First-principles data

Crystal & Symmetry & System & Method & Result \\
\hline
CdZnSeS & Pmm2 & m/n superlattice, m = 3, n = 3 & DFT (PBE) & mass density 4.861 g/cm^3; average nearest-neighbor distance 2.476 Å; lattice constant a 4.091 Å; cell length b 4.108 Å; unit-cell edge length c 17.61 Å; average distance between Se and its 4 nearest neighbours 2.569 Å \\
Pt2SeSTe2 & P3m1 & 1 + 1 superlattice & PBE+D3(BJ) & mass density 9.990 g/cm^3; average nearest-neighbor distance 2.577 Å; lattice constant a 3.881 Å; unit-cell edge length c 9.639 Å; average distance between Se and its 3 nearest neighbours 2.575 Å; average distance between S and its 3 nearest neighbours 2.512 Å \\
V2TaTiC4 & P2/m & 1 + 1 superlattice & DFT (PBE) & mass density 7.980 g/cm^3; average nearest-neighbor distance 2.124 Å; lattice constant a 5.245 Å; cell length b 3.036 Å; unit-cell edge length c 5.251 Å; ∠(a, c) of the conventional cell 109.5 deg \\
HfZrS4 & P-3m1 & 4 + 4 superlattice & PBE+D3(BJ) & mass density 5.085 g/cm^3; average nearest-neighbor distance 2.546 Å; lattice constant a 3.617 Å; unit-cell edge length c 45.87 Å; average distance between Zr and its 6 nearest neighbours 2.553 Å; average distance between Hf and its 6 nearest neighbours 2.540 Å \\
BaSnAsI & Pmm2 & - & DFT (PBE) & mass density 3.736 g/cm^3; average nearest-neighbor distance 3.015 Å; lattice constant a 4.359 Å; cell length b 5.448 Å; unit-cell edge length c 8.571 Å; average distance between Sn and its 2 nearest neighbours 2.755 Å \\
Zr$_{2}$CN & P-3m1 & m/n superlattice, m = 1, n = 1 & DFT (PBEsol) & mass density 7.036 g/cm^3; average nearest-neighbor distance 2.305 Å; lattice constant a 3.211 Å; unit-cell edge length c 5.510 Å; average distance between N and its 6 nearest neighbours 2.319 Å; average distance between C and its 6 nearest neighbours 2.301 Å \\
Sc$_{2}$CdHgIn$_{2}$C$_{4}$ & P-4m2 & m/n superlattice, m = 1, n = 1 & DFT (PBE) & mass density 6.445 g/cm^3; average nearest-neighbor distance 2.412 Å; lattice constant a 3.941 Å; unit-cell edge length c 11.29 Å; average distance between Cd and its 10 nearest neighbours 2.664 Å; average distance between Hg and its 10 nearest neighbours 2.680 Å \\
Sc$_{2}$Ag$_{4}$MgAl & P4/mmm & m/n superlattice, m = 1, n = 1 & DFT (PBEsol) & mass density 6.676 g/cm^3; average nearest-neighbor distance 2.836 Å; lattice constant a 4.615 Å; unit-cell edge length c 6.687 Å; average distance between Al and its 8 nearest neighbours 2.822 Å; average distance between Mg and its 8 nearest neighbours 2.878 Å \\
ScTlS$_{2}$ & R-3m & - & DFT (PBEsol) & mass density 5.862 g/cm^3; average nearest-neighbor distance 2.714 Å; lattice constant a 3.737 Å; unit-cell edge length c 22.03 Å; average distance between S and its 3 nearest neighbours 2.577 Å \\
Sn$_{4}$SSe$_{2}$Te & Pm & - & rev-vdW-DF2 & mass density 5.821 g/cm^3; average nearest-neighbor distance 2.763 Å; lattice constant a 4.594 Å; cell length b 4.212 Å; unit-cell edge length c 11.68 Å; ∠(a, c) of the conventional cell 90.11 deg \\
CdAlGaS$_{4}$ & I-4 & m/n superlattice, m = 1, n = 1 & DFT (PBE) & mass density 3.424 g/cm^3; average nearest-neighbor distance 2.322 Å; lattice constant a 5.647 Å; unit-cell edge length c 10.26 Å; average distance between Ga and its 4 nearest neighbours 2.312 Å; average distance between Al and its 4 nearest neighbours 2.274 Å \\
PdPtGeSi & Pm & m/n superlattice, m = 2, n = 2 & DFT (PBE) & mass density 10.46 g/cm^3; average nearest-neighbor distance 2.466 Å; lattice constant a 6.157 Å; cell length b 3.629 Å; unit-cell edge length c 11.43 Å; ∠(a, c) of the conventional cell 90.03 deg \\
Nb$_{2}$CN & P-6m2 & m/n superlattice, m = 4, n = 4 & r2SCAN meta-GGA & mass density 7.851 g/cm^3; average nearest-neighbor distance 2.229 Å; lattice constant a 3.005 Å; unit-cell edge length c 22.92 Å; average distance between N and its 6 nearest neighbours 2.251 Å; average distance between C and its 6 nearest neighbours 2.249 Å \\
TiGeO$_{4}$ & I-4m2 & m/n superlattice, m = 1, n = 1 & DFT (PBEsol) & mass density 4.617 g/cm^3; average nearest-neighbor distance 1.902 Å; lattice constant a 3.701 Å; unit-cell edge length c 9.688 Å; average distance between Ge and its 6 nearest neighbours 1.898 Å; average distance between Ti and its 6 nearest neighbours 1.950 Å \\
In$_{2}$AlGaAs$_{2}$P$_{2}$ & Pmm2 & m/n superlattice, m = 2, n = 2 & DFT (PBEsol) & mass density 4.656 g/cm^3; average nearest-neighbor distance 2.450 Å; lattice constant a 4.062 Å; cell length b 4.089 Å; unit-cell edge length c 23.11 Å; average distance between Al and its 4 nearest neighbours 2.428 Å \\
TaNbSb$_{4}$ & P2/m & m/n superlattice, m = 1, n = 1 & DFT (PBEsol) & mass density 9.503 g/cm^3; average nearest-neighbor distance 2.840 Å; lattice constant a 8.297 Å; cell length b 3.628 Å; unit-cell edge length c 9.376 Å; ∠(a, c) of the conventional cell 109.6 deg \\